| compound | space group | method | remark | ΔE_mix vs. Imm2 CaZn2GaAl and Imm2 CaCd2GaAl [meV/atom] |
|---|---|---|---|---|
| Al2Ca2CdGa2Zn3 | C2, #5 | LDA | doubtful: it includes the strain energy of another functional's geometry | 16.09 |